We ran MACE-MPA-0 (machine-learned potential) on Ag2Cu3Al in P2/m and found that its bulk modulus is 105 GPa. We ran PBEsol on Mg2Sc2Pt3 in R-3m and found that its bulk modulus is 109 GPa. We ran PET-OMat-S (machine-learned potential) on Mn8Co3NiAl4 in P-43m and found that its bulk modulus is 128 GPa. When Pd3AgZn in C2/m is calculated with PBEsol, the bulk modulus is 167 GPa.